DFT results

Rb2KV3Cl18 (#44) was studied in WC (remark: doubtful: it includes the strain energy of another functional's geometry), where its energy of mixing from KVCl6 and RbVCl6 in the F-43m structure equals 0.020 meV/atom.